DFT results

compound, case, functional, remark, E_ads before reaction (negative = bound) [eV], net energy change from isolated reactants to isolated products [eV], "final-state energy with the by-product desorbed, referenced to the isolated reactants (best site found) [eV]", relative energy of the adsorbed product state before desorption (separated reactants = 0) [eV]
α-cristobalite SiO₂(101) surface with 4.9 single silanol groups/nm², "reaction O-H* + TiCp(NMe2)3 → O-Ti(C5H5)(NMe2)2* + HNMe2 (first ligand exchange), 1.63 nm² cell", HSE06-D3(BJ)//r²SCAN+rVV10, not checked against measurements, -1.16, -1.61, -1.74, -1.23